Computed values

Task: estimate the rSCAN result for ordered W₀.₂₅Mo₀.₇₅S₂ [Pmm2, no. 25] (+2% equibiaxial strain in (010)).
Answer: calculated bandgap 0.60 eV

Q: What does MACE-MPA-0 (machine-learned potential) give for CoRu [Pm3̄m, no. 221]?
A: The formation energy is 0.33 eV atom⁻¹.

Q: What does WC give for HfTeSe [P3m1, no. 156]?
A: The average DOS within approximately ±0.2 eV of the Fermi level is 0.215 states/eV per atom and the mean Fermi speed is 3.973 10⁵ m/s.

Q: What does GGA-PBEsol give for 4H-SiC (under uniaxial strain of -2.4% in the [0001] direction)?
A: The strain energy is 10.27 meV/atom and the longitudinal stress in uniaxial tension (+) or compression (−) is -13.27 GPa.

Task: estimate the rSCAN result for ordered Cd₀.₈Mg₀.₂Se [I4̄m2, no. 119].
Answer: hole conductivity effective mass (directional harmonic mean) 0.317 m0

Q: What does PET-MAD-S 1.6 (machine-learned potential) give for TiGeO₄ [Pmmm, no. 47] (under uniaxial strain of +1% in the [100] direction)?
A: The V/N is 9.9 Å3/atom.

Q: What does GGA-PBEsol give for TiAl3 [Cmmm]?
A: The frequency of the lowest Γ-point optical mode (negative values denote imaginary frequencies) is 95.17 cm-1.

Q: What does MACE-MPA-0 (machine-learned potential) give for ScCu2InS4 [I-4] (+1.5% biaxial strain in the (100) plane)?
A: The strain energy is 1.293 meV/atom and the average in-plane normal stress (+ tensile, − compressive) is 0.636 GPa.

Task: estimate the PBE+D3(BJ) result for ordered InSe₀.₅S₀.₅ [Pm, no. 6] (under uniaxial strain of -2% in the [100] direction).
Answer: strain energy 2.013 meV/atom and longitudinal stress in uniaxial tension (+) or compression (−) -1.137 GPa

Q: What does LDA give for ordered Sn₀.₂₅Ge₀.₇₅Se [Pm, no. 6] (under uniaxial strain of +2% in the [100] direction)?
A: The V/N is 23.0 Å3/atom.

Task: estimate the PET-MAD-S 1.6 (machine-learned potential) result for IrPtGa₆ [P6̄m2, no. 187] (at p = 4 GPa).
Answer: V/N 15.8 Å3/atom

Task: estimate the PW91 result for Mg2CdZnO4 [P4mm] (remark: without LO-TO splitting).
Answer: highest optical phonon frequency at Γ 555 cm-1